First-principles data

TaNbW2BC [P1] by r²SCAN => E$_{form}$ -0.4 eV atom⁻¹
Zn$_{2}$GeO$_{4}$ (zinc germanate) [Cmmm] by r²SCAN-L => E$_{form}$ -1.6 eV atom⁻¹